First-principles data

DFT (PBEsol) run on monoclinic CaSe2 (space group C2/c) finished: modulus of rigidity (Hill average) = 21.20 GPa, VRH Young's modulus = 55.18 GPa, Poisson's ratio (Voigt–Reuss–Hill average) = 0.302, longitudinal wave velocity of the polycrystalline aggregate = 4.117 km/s, transverse elastic wave velocity in the polycrystal = 2.195 km/s
r²SCAN+D3(BJ) run on monoclinic In4PbGe3Te4 (space group Pm), +2.25% biaxial strain in the (001) plane finished: average in-plane stress (tensile positive) = 1.612 GPa
DFT (r2SCAN) run on L12 PtNi3, +1.5% uniaxial strain along [110] finished: magnetic moment = 0.70 μB per atom [measured: unstrained PtNi3 (Cu3Au type, Pm-3m): saturation moment per atom 0.415 μB (0 K, ordered state)]
DFT (r2SCAN) run on orthorhombic bismuth trisulfide (space group Pccn), +0.8% biaxial strain in the (001) plane finished: ΔE vs. the undeformed cell = 0.402 meV/atom, average in-plane stress (tensile positive) = 0.336 GPa
DFT (PBEsol) run on tetragonal Mg4PdCu3 (space group P4/mmm) (remark: without LO-TO splitting) finished: ω_max(Γ) = 299 cm^-1
DFT (PBEsol) run on MgZrCoIn (space group P4/nmm) finished: volume per atom = 17.9 Å3/atom
DFT-LDA run on tetragonal CdPd5Zn2 (space group P42/mmc) (remark: doubtful: it includes the strain energy of another functional's geometry) finished: formation enthalpy = -0.41 eV per atom
hybrid DFT (HSE06) run on Ir8Si (space group I4/mmm) finished: calculated band gap = 0.00 eV
Stillinger-Weber (force field) run on rhombohedral Cd7HgS7Se (space group R3m) finished: min. optical phonon freq. at Γ (imag. as negative) = 29.73 cm^-1
DFT (PBEsol) run on rhombohedral ferric selenide (space group R-3), spins alternating (10-10) planes finished: density = 7.223 g cm⁻³, mean distance to the closest neighbouring atom = 2.353 angstrom
DFT (r2SCAN) run on rhombohedral Co4NiCu3 (space group R-3m), +1% biaxial strain in the (10-10) plane finished: near-Fermi-level density of states (DOS, window half-width ≈ 0.2 eV) = 0.793 states/eV per atom, spin polarization near the Fermi level = -63.71 %, maximum spin magnetic moment on a single atom = 1.934 μ_B
HSEsol run on tetragonal SrMnAs (space group P4/nmm), at 4.5 GPa (remark: doubtful: it relaxed to a cell whose proportions differ from the given one's by over 8%) finished: near-Fermi-level density of states (DOS, window half-width ≈ 0.2 eV) = 0.254 states/eV per atom, spin polarization near the Fermi level = -94.21 %, modulus of rigidity (Hill average) = 42.98 GPa, VRH Young's modulus = 105.6 GPa, C11 = 133.3 GPa, C12 = 44.12 GPa
r²SCAN+rVV10 run on Sn4S3Se (space group Amm2), on the lattice of Pb4S3Se finished: mean distance to the closest neighbouring atom = 2.589 angstrom, average distance from the Sn site to its 5 nearest neighbors = 2.924 angstrom
rev-vdW-DF2 run on rock-salt HgS (space group Fm-3m) finished: incompressibility = 74 GPa [measured: HgS (cinnabar, P3121): bulk modulus 19.4 GPa (diamond-anvil powder XRD)]
PET-OMat-S (machine-learned potential) run on monoclinic CuMn3Ag2 (space group Pm) (remark: doubtful) finished: modulus of rigidity (Hill average) = 33.33 GPa, VRH Young's modulus = 88.69 GPa, Poisson's ratio (Voigt–Reuss–Hill average) = 0.331, longitudinal wave velocity of the polycrystalline aggregate = 4.053 km/s, transverse elastic wave velocity in the polycrystal = 2.038 km/s, θD from the mean sound velocity = 274.0 K
DFT-LDA run on rhombohedral ordered Cd0.6Mg0.4Te (space group R3m), +1.6% biaxial strain in the (0001) plane finished: electron effective mass m* = 0.08 m₀